With DFT (r2SCAN), we obtain for the tetragonal Ga1 Ge1 Mn2 (110) surface [I4mm] (5.7 Å film) a N(E) within ~0.2 eV of EF of 0.514 states/eV per atom, a degree of spin polarisation around EF of -6.30 % and a maximum local spin moment of 3.976 Bohr magnetons. Calculations on the orthorhombic La4 S1 Sb1 Se2 (110) surface [Imma] (6.1 Å film) with DFT-PBEsol yield a N(E) within ~0.2 eV of EF of 0.516 states/eV per atom. With BLYP, we obtain for LaScAl2 [P4/mmm] a N(E) within ~0.2 eV of EF of 0.582 states/eV per atom and a ⟨vF⟩ of 3.790 10⁵ m/s. Calculations on the orthorhombic Au1 Ca1 Ga1 In1 (110) surface [Cmc2₁] (4.2 Å film) with DFT (r2SCAN) (remark: doubtful) yield a N(E) within ~0.2 eV of EF of 0.782 states/eV per atom. Calculations on tetragonal Au2 Rh1 Y1 [I-4m2] with TM yield a N(E) within ~0.2 eV of EF of 0.403 states/eV per atom and a ⟨vF⟩ of 5.160 10⁵ m/s. Calculations on the cubic Al1 Au2 Zr1 (110) surface [Fm-3m] (9.3 Å film) with DFT (LDA) yield a N(E) within ~0.2 eV of EF of 0.671 states/eV per atom. Calculations on the hexagonal Ag1 Hf1 Zn1 (10-10) surface [P-62m] (20.1 Å film) with hybrid DFT (HSE06) yield a N(E) within ~0.2 eV of EF of 0.547 states/eV per atom. With hybrid DFT (HSE06), we obtain for the tetragonal Ge2 Hf1 Ni2 (100) surface [I4/mmm] (3.8 Å film) a N(E) within ~0.2 eV of EF of 0.438 states/eV per atom. Calculations on tetragonal In1 Pd2 Pu2 [P4/mbm] with PBEsol+SOC (remark: not the ground state) yield a N(E) within ~0.2 eV of EF of 2.601 states/eV per atom, a maximum local spin moment of 4.688 Bohr magnetons and a largest orbital moment magnitude on any atom of 2.794 Bohr magnetons. Calculations on the tetragonal Mo4 Ni1 Ta5 (110) surface [P4/mmm] (4.5 Å film) with BEEF-vdW yield a N(E) within ~0.2 eV of EF of 1.115 states/eV per atom. Calculations on the (010) surface of Ta5Mo3 [C2/m] (8.0 Å film) with DFT (LDA) yield a N(E) within ~0.2 eV of EF of 1.034 states/eV per atom. Calculations on tetragonal Al3 Ru2 [I4/mmm] with DFT (r2SCAN) yield a N(E) within ~0.2 eV of EF of 0.240 states/eV per atom. Calculations on the rhombohedral Ba1 Ga4 Pd2 Rh1 (11-20) surface [R-3m] (4.2 Å film) with hybrid DFT (HSE06) yield a N(E) within ~0.2 eV of EF of 0.501 states/eV per atom. With HISS, we obtain for triclinic Ag7 Cu2 [P-1] a N(E) within ~0.2 eV of EF of 0.202 states/eV per atom. With hybrid DFT (HSE06), we obtain for Ti2RuB2 [P4/mbm] a N(E) within ~0.2 eV of EF of 0.121 states/eV per atom. Calculations on tetragonal Nb5 Ru1 [P4/mmm] with DFT-PBEsol yield a N(E) within ~0.2 eV of EF of 0.728 states/eV per atom, a VRH shear modulus G of 56.96 GPa, a polycrystalline Young's modulus (Hill) of 156.6 GPa, an elastic modulus C11 of 300.8 GPa, an elastic modulus C12 of 185.9 GPa and an elastic modulus C13 of 142.8 GPa. With DFT-PBEsol, we obtain for a slab cut parallel to the (10-10) plane of Ca3 Ga3 Ge2 Mn1 (about 12 Å thick (on the ordered crystal's own axes), with Sr for the outermost Ca) a N(E) within ~0.2 eV of EF of 0.505 states/eV per atom, a degree of spin polarisation around EF of -22.26 % and a maximum local spin moment of 3.354 Bohr magnetons. With DFT-PBEsol, we obtain for a slab cut parallel to the (10-10) plane of Co1 Ge1 Ti1 (about 10 Å thick (on the ordered crystal's own axes)) a N(E) within ~0.2 eV of EF of 1.094 states/eV per atom. Calculations on the MAX-phase Ti₂GaC (10-10) surface (13.2 Å film) with DFT-PBEsol yield a N(E) within ~0.2 eV of EF of 0.539 states/eV per atom. With HSE12, we obtain for the orthorhombic C2 Hf3 N3 Ti2 (010) surface [Imm2] (6.7 Å film) a N(E) within ~0.2 eV of EF of 0.197 states/eV per atom. Calculations on the cubic Au1 Pd2 Zn1 (110) surface [Fm-3m] (6.6 Å film) with DFT-PBEsol yield a N(E) within ~0.2 eV of EF of 0.304 states/eV per atom. Calculations on a slab cut parallel to the (100) plane of Ag5 Pt2 (about 9 Å thick ({310} on the underlying cubic axes), with Au for the outermost Ag) with DFT (r2SCAN) (remark: doubtful) yield a N(E) within ~0.2 eV of EF of 0.297 states/eV per atom. With HISS, we obtain for the trigonal Cu2 P2 Sn1 (10-11) surface [P-3m1] (11.8 Å film) a N(E) within ~0.2 eV of EF of 0.294 states/eV per atom. Calculations on a (100) film of SrMg2Ag4 (about 11 Å thick (on the ordered crystal's own axes), with Au for the outermost Ag) with vdW-DF2 (remark: doubtful) yield a N(E) within ~0.2 eV of EF of 0.426 states/eV per atom.